Calculated properties

Compound, Symmetry, Theory, mdh* [m_0], Hole effective density of states (Nv) at 300 K [cm⁻³], Splitting of the top two valence bands [eV]
YPSe2S2, P-1, r²SCAN+rVV10, 5.7, 3.4e+20, 0.10